1. Ta8AlGaGe2 in P422, +1.2% biaxial strain in the (001) plane: DFT-r2SCAN density of states within about 0.4 eV of the Fermi level 0.555 states/eV per atom, mean in-plane stress, positive in tension 4.641 GPa
2. Ta6CN5 in P-31m: DFT (LDA) density of states within about 0.4 eV of the Fermi level 0.254 states/eV per atom
3. ZrRu2In intermetallic in Cmmm: AM05 density of states within about 0.4 eV of the Fermi level 0.762 states/eV per atom
4. L12 Pd3Ti in Pm-3m: MS1 density of states within about 0.4 eV of the Fermi level 0.635 states/eV per atom
5. Zr2GaC (zirconium gallium carbide) in C2/m: DFT-PBEsol density of states within about 0.4 eV of the Fermi level 0.400 states/eV per atom
6. TaRu3 intermetallic in Pm-3m: optPBE-vdW density of states within about 0.4 eV of the Fermi level 1.172 states/eV per atom
7. MgCd3Zr4Zn4 intermetallic in I4mm: DFT (LDA) density of states within about 0.4 eV of the Fermi level 0.549 states/eV per atom
8. Gd3ZrO (gadolinium zirconium oxide) in P-4m2, uniaxial [001] strain of -1.5%: r²SCAN+SOC density of states within about 0.4 eV of the Fermi level 0.888 states/eV per atom, largest spin moment on one atom 6.932 μB, largest orbital moment on one atom, in size 0.015 μB
9. zinc-blende GaBi in F-43m: DFT-PBEsol density of states within about 0.4 eV of the Fermi level 0.120 states/eV per atom, shear modulus (Hill average) 21.49 GPa, Young's modulus (Hill average) 55.09 GPa, elastic constant C11 61.14 GPa, elastic constant C12 32.59 GPa, elastic constant C44 28.26 GPa
10. SrCaBi3 intermetallic in C2/c: DFT-PBEsol density of states within about 0.4 eV of the Fermi level 0.422 states/eV per atom, shear modulus (Hill average) 16.57 GPa, Young's modulus (Hill average) 43.67 GPa, highest zone-centre vibration of the computed cell 157.8 cm⁻¹, energy of mixing from Ca2Bi3 and Sr2Bi3 in the Immm structure 8.359 meV/atom, Poisson's ratio (Hill average) 0.318
11. Mg9InGa2 intermetallic in P4/mmm: SG4 density of states within about 0.4 eV of the Fermi level 0.402 states/eV per atom
12. TaWCoRu5 in Immm: HISS density of states within about 0.4 eV of the Fermi level 0.670 states/eV per atom, highest zone-centre vibration of the computed cell 264.4 cm⁻¹, energy of mixing from Ta2CoRu5 and W2CoRu5 in the I4/mmm structure -3.289 meV/atom
13. Fe2NiB2 (iron nickel boride) in P2/m: PBEsol+SOC density of states within about 0.4 eV of the Fermi level 0.950 states/eV per atom, largest spin moment on one atom 1.531 μB, largest orbital moment on one atom, in size 0.027 μB
14. TaTi3C2 (tantalum titanium carbide) in P-3m1: GAM density of states within about 0.4 eV of the Fermi level 0.789 states/eV per atom, energy of mixing from Ti2C and Ta2C in the P-3m1 structure 18.62 meV/atom
15. EuSn2 intermetallic in P-3m1: HISS (remark: doubtful: it relaxed to a cell whose proportions differ from the given one's by over 8%) density of states within about 0.4 eV of the Fermi level 0.086 states/eV per atom, spin polarisation near the Fermi level 30.87 %, largest spin moment on one atom 7.006 μB
16. YSe2 (yttrium selenide) in P4/nmm: DFT-HSE06 density of states within about 0.4 eV of the Fermi level 0.124 states/eV per atom
17. SrCdCu4O6 (strontium cadmium copper oxide) in Pmm2, +3.6% (001) biaxial strain, out-of-plane dimension fixed: DFT-HSE06 density of states within about 0.4 eV of the Fermi level 0.232 states/eV per atom, energy relative to the unstrained cell 28.76 meV/atom, mean in-plane stress, positive in tension 9.605 GPa
18. V2TiReS8 (vanadium titanium rhenium sulfide) in Pmm2: DFT (LDA) density of states within about 0.4 eV of the Fermi level 0.356 states/eV per atom, spin polarisation near the Fermi level 9.64 %, largest spin moment on one atom 0.562 μB
19. W2SnMoS8 in P3m1: DFT (LDA) density of states within about 0.4 eV of the Fermi level 0.086 states/eV per atom
20. W2Cr3Mo in Amm2: rev-vdW-DF2 density of states within about 0.4 eV of the Fermi level 0.749 states/eV per atom
21. MnCdZnO3 (manganese cadmium zinc oxide) in P-3m1: DFT-PBEsol (remark: not the ground state) density of states within about 0.4 eV of the Fermi level 0.258 states/eV per atom, spin polarisation near the Fermi level 89.89 %, largest spin moment on one atom 4.229 μB
22. Nb4CuAgAl6 intermetallic in C2/m: DFT-r2SCAN density of states within about 0.4 eV of the Fermi level 0.420 states/eV per atom
23. Zn6Se2Te3S in C2: DFT-PBEsol density of states within about 0.4 eV of the Fermi level 0.293 states/eV per atom
24. Hf6ZrTiPd4 intermetallic in I4mm: DFT-r2SCAN density of states within about 0.4 eV of the Fermi level 0.649 states/eV per atom, highest zone-centre vibration of the computed cell 228.8 cm⁻¹, energy of mixing from Hf3TiPd2 and Hf3ZrPd2 in the P4mm structure 6.245 meV/atom
25. Ni8La2SiGe in Immm: r²SCAN+rVV10 density of states within about 0.4 eV of the Fermi level 0.598 states/eV per atom
26. RuSi (ruthenium silicide) in P4/nmm: DFT-r2SCAN density of states within about 0.4 eV of the Fermi level 0.491 states/eV per atom
27. Ba4Au2CuAgAs4 in Imm2: DFT-PBEsol density of states within about 0.4 eV of the Fermi level 0.171 states/eV per atom, shear modulus (Hill average) 33.41 GPa, Young's modulus (Hill average) 84.02 GPa, highest zone-centre vibration of the computed cell 193.7 cm⁻¹, energy of mixing from Ba2AuCuAs2 and Ba2AuAgAs2 in the P-6m2 structure -2.344 meV/atom, Poisson's ratio (Hill average) 0.257
28. LaLuScCu3 intermetallic in I4/mmm: DFT-HSE06 density of states within about 0.4 eV of the Fermi level 0.632 states/eV per atom
29. LaYC4 (lanthanum yttrium carbide) in Cmmm: DFT-r2SCAN density of states within about 0.4 eV of the Fermi level 0.298 states/eV per atom, highest zone-centre vibration of the computed cell 1709 cm⁻¹, energy of mixing from YC2 and LaC2 in the I4/mmm structure 49.42 meV/atom
30. Sc4HfTiIn6 in I4/mmm: PBEsol+SOC density of states within about 0.4 eV of the Fermi level 0.909 states/eV per atom, largest spin moment on one atom 0.051 μB, largest orbital moment on one atom, in size 0.001 μB
31. LaCo2As2 (lanthanum cobalt arsenide) in Fmmm: HSE12s density of states within about 0.4 eV of the Fermi level 0.281 states/eV per atom, spin polarisation near the Fermi level 5.28 %, largest spin moment on one atom 2.025 μB
32. Ge3As4 in P63/m: SCAN density of states within about 0.4 eV of the Fermi level 0.217 states/eV per atom